{"formula": "CLi2O3", "sg": "P6_3/mcm", "case": "neutral point defect O_i, supercell size: 36 atoms, reference: pure elements", "xc": "DFT-LDA", "remark": "doubtful: it includes the strain energy of another functional's geometry", "energy of formation [eV]": 1.92}
{"formula": "D019 Ti3Sn", "sg": "P63/mmc", "case": "Mg substituting for Sn, 1 in 6", "xc": "optB88-vdW", "electronic DOS in a window of about ±0.4 eV centered on the Fermi energy [states/eV per atom]": 1.250}